DFT results

Within rev-vdW-DF2, the reaction CH3I* → CH3* + I* on Si-terminated NiSi2(111) is found to have a C-I distance in the transition state (breaking bond) of 2.55 Å, a magnitude of the transition state's imaginary frequency (rigid slab) of 392 cm-1, a net Bader charge on the adsorbate in the transition state of -0.11 e and a zero-point correction to the forward barrier of -0.03 eV.
CH3I* → CH3* + I* on the Si-terminated CoSi2(111) surface was studied in rev-vdW-DF2, where its C-I distance in the transition state (breaking bond) equals 2.76 Å, its magnitude of the transition state's imaginary frequency (rigid slab) equals 281 cm-1, its net Bader charge on the adsorbate in the transition state equals -0.16 e and its zero-point correction to the forward barrier equals -0.07 eV.